Simulation summary

According to RPBE ΔSCF on r2SCAN+rVV10 geometries, a Cl atom (bonded to 3 Co of the surface; one of 2 alike) of the adsorbed product of the step SiH2Cl* → SiH2* + Cl* (earlier: SiH2Cl2 dissociates at its bond to Cl) on bare Co(0001) surface (coverage 1.19 per nm²) (remark: not checked against measurements; the product may have lower forms) has a Cl 2p3/2 binding energy shift relative to Cl bonded to Si in gas-phase SiH₂Cl₂ (work function of the adsorbate-free surface added) of -2.95 eV.
According to HSE06 ΔSCF on r2SCAN+rVV10 geometries, a Cl atom (bonded to Si; accepting an H bond from O; one of 2 alike) of intact adsorbed SiCl4 on AlN(0001), with OH on three in four of the top Al atoms and H2O on the rest (coverage 1.00 per nm²) (remark: not checked against measurements; the slab has an unscreened polarization field; the surface is metastable, as it has a lower form; partly dissociated, with a bond stretched by over 18%; a bond of the surface opens) has a Cl 2p3/2 core-level shift (CLS) from the line of Cl bound to Si in gas-phase SiCl₄ of -2.53 eV.
According to r2SCAN ΔSCF on r2SCAN+rVV10 geometries, a Cl atom (in Cl2Zr; bonded to Zr, and to Ga of the surface) of the adsorbed product of the step O-H* + O-ZrCl3* → (O)2ZrCl2* + HCl (earlier: ZrCl4 binds at O-H and loses Cl as HCl) on a-InGaZnO₄ functionalized with OH at 6.9 groups/nm² (coverage 0.86 per nm²) (remark: not checked against measurements; one small patch, and a learned potential made the glass; the surface is metastable, as it has a lower form; the product may have lower forms) has a Cl 2p3/2 core-level shift (CLS) from the line of Cl bound to Zr in gas-phase ZrCl₄ of -2.65 eV, an initial-state term of ΔE_B(Cl 2p3/2) relative to Cl attached to Zr in ZrCl₄ gas of -1.51 eV and a final-state effect on the Cl 2p3/2 core-electron binding energy shift from Cl bonded to Zr in gaseous ZrCl₄ of -1.14 eV.
At the RPBE ΔSCF on r2SCAN+rVV10 geometries level, a Cl atom (in Cl2OW; bonded to W, and to Si and Co of the surface) of reacted WOCl4 (split into Cl2OW (on Co and Si), Cl (on Si) and Cl (on Co and Si)) on clean Si-Co-Si trilayer-terminated CoSi₂(111) (coverage 0.91 per nm²) (remark: not checked against measurements; other products may be lower) shows a Cl 2p3/2 binding energy shift relative to Cl bonded to W in gas-phase WOCl₄ (work function of the adsorbate-free surface added) of -1.69 eV.